First-principles data

compound; space group; system; method; remark; result
Al4PAs3; P3m1, No. 156; S_As center (site 2 of 3), 1 out of 12; r2SCAN; -; substitution energy 0.51 eV
YGaCl4; C2/m; -; r2SCAN+rVV10; -; volume 28.6 Å³/atom
Mn2LiNa3Br4Cl4; Pm, No. 6; -; SCAN; -; largest spin moment on one atom 4.537 μB
Zr2NaAsTe2; R-3m, No. 166; (11-20) facet, 5.9 Å slab; r2SCAN; -; surface energy 0.82 J/m2
SnPtTe; Pca21, No. 29; neutral Pt_Te center, 24-atom cell, μ_i = μ_i(pure element); r2SCAN; -; formation energy 1.77 eV
BiAgSrSe3; P21/m, No. 11; (010) facet, 6.3 Å slab; HSE06; -; surface energy 0.55 J/m2
ZrHfAsP; P-3m1, No. 164; neutral V_Zr center, 32-atom supercell; r2SCAN; -; "mean outward shift of the defect site's first shell of neighbours -0.046 Å; largest shift of a host atom 0.077 Å"
HfK2H2F4; Amm2, No. 38; -; optB86b-vdW; doubtful: the cell and its end members may not have kept one structure; energy of mixing from K2HfH6 and K2HfF6 in the P-62m structure 5.050 meV/atom
MoTaS3Te; Pm, No. 6; neutral V_S center (site 6 of 6), 24-atom cell, μ_i = μ_i(pure element); SevenNet-l3i5 (machine-learned potential); doubtful: it includes the strain energy of another functional's geometry; formation energy 2.55 eV
PdPtLa2Mg4; Amm2, No. 38; (010) facet, 10.7 Å slab; r2SCAN+D3(BJ)+SOC; doubtful: it includes the strain energy of another functional's geometry; surface energy 1.23 J/m2
HgAg2I4; I-42m, No. 121; (101) facet, 22.6 Å slab; GAM; -; ionization energy 5.90 eV
CoMoTiHf; F-43m, No. 216; -; MACE-MPA-0 (machine-learned potential); -; bulk modulus 158 GPa
Co2Ni2PdPt5Cu6; P1; -; LDA; -; "density of states within about 0.4 eV of the Fermi level 1.057 states/eV per atom; spin polarisation near the Fermi level -30.80 %; largest spin moment on one atom 1.716 μB"
VTiO4; P212121, No. 19; -; HSE12s; -; largest spin moment on one atom 0.839 μB
Sn3Ca9O2; P-3m1, No. 164; Sr_Ca center (14-fold site), 1 out of 18; CAM-B3LYP+SOC; -; "calculated widest gap near the Fermi level 2.717 eV; calculated gap between filled and empty levels 2.717 eV"
Pb2CdSn2S5; R-3m; (11-20) surface, 4.1 Å film; r2SCAN; -; "mean distance to the nearest neighbour 2.615 Å; distance between the film's outermost nuclei 2.318 Å; shortest distance between two atoms 2.541 Å"
IrPdZnSn; I-4m2; neutral Ir vacancy, 32-atom cell, from the pure elements; PBEsol; -; formation energy 0.69 eV
Sb3Te2S; P-3m1, No. 164; P_Sb center (site 2 of 3), 1 out of 18; r2SCAN+rVV10; -; calculated gap between filled and empty levels 0.045 eV
GaInCdGeN4; I-4, No. 82; -; r2SCAN; -; "hole mass (harmonic mean over directions) 0.266 m_e; shear modulus (Hill average) 76.20 GPa; Young's modulus (Hill average) 198.0 GPa; energy of mixing from CdIn2GeN4 and CdGa2GeN4 in the I-42m structure -6.595 meV/atom; Poisson's ratio (Hill average) 0.299; longitudinal speed of sound in a polycrystal 6.319 km/s"
PtNiTa4; I422, No. 97; -; r2SCAN; -; volume 16.5 Å³/atom
Cu2Pd6Ge; C2/m, No. 12; Ga_Ge center, 1 out of 4; HSE06; -; density of states within about 0.4 eV of the Fermi level 0.304 states/eV per atom
modified spinel Mg2SiO4; -; Mn_Si center, 1 out of 8; r2SCAN; -; substitution energy 4.48 eV
HgCd2Mg2S5; Cm, No. 8; (010) facet, 4.1 Å slab; HSE06; -; electron affinity 3.42 eV
Cu5Mg; R32, No. 155; (10-10) facet, 3.9 Å slab; HSE06; -; work function 3.85 eV